First-principles data

Calculations on the reaction O-H* + Ru(tmm)(CO)3 → O-Ru(CO)3(tmm·H)* (Ru(tmm)(CO)3 = tricarbonyl(trimethylenemethane)ruthenium) at a full inhibitor layer of 2,2,6,6-tetramethyl-3,5-heptanedione (enol) (bound by Hthd + OH* → C11H19O2* + H2O; 1.4 per nm²), less one molecule per cell, on amorphous SiO₂ with 4.1×10¹⁴ OH/cm² (A = 1.45 nm², P = 10 Pa) with transition-state theory on ωB97M-V//r2SCAN+rVV10 (remark: not checked against measurements; one patch of a glass that a learned potential made; the product can fall back, so it assumes a further step that takes 1 s; the slab has a lower form; with estimated vibrations) yield a log10 of the site-normalised net rate (s⁻¹) at 150 °C, parallel reactions not considered of -4.5, a log10 of the site-normalised net rate (s⁻¹) at 250 °C, parallel reactions not considered of -5.6 and a log10 of the site-normalised net rate (s⁻¹) at 350 °C, parallel reactions not considered of -6.9.